When Ca3Co2Ga7 (space group No. 65) is calculated with r²SCAN, the states at the Fermi level per eV per atom of its element (Ca 3d) is 0.27, the states at the Fermi level per eV per atom of its element (Co 3d) is 0.72, the states at the Fermi level per eV per atom of its element (Ga 4s) is 0.033 and the states at the Fermi level per eV per atom of its element (Ga 4p) is 0.21.

When CeIrH6 (space group No. 166) is calculated with r²SCAN, the electrons per atom (filled shells, H 1s) is 1.1 and the band centre from the valence band top (filled shells, H 1s) is -4.62 eV.

We ran r²SCAN on LaAgZnAs2 (space group No. 156) and found that its bulk over shear modulus is 4.15, its longitudinal sound speed is 3.81 km/s, its transverse sound speed is 1.63 km/s, its mean sound speed is 1.84 km/s, its Debye temperature is 193 K and its minimum lattice thermal conductivity is 0.49 W/(m K).

We ran r²SCAN on Sc5Sn2 (space group No. 15) and found that its states at the Fermi level per eV per atom of its element (Sc 3d) is 0.94, its states at the Fermi level per eV per atom of its element (Sn 5s) is 0.012 and its states at the Fermi level per eV per atom of its element (Sn 5p) is 0.20.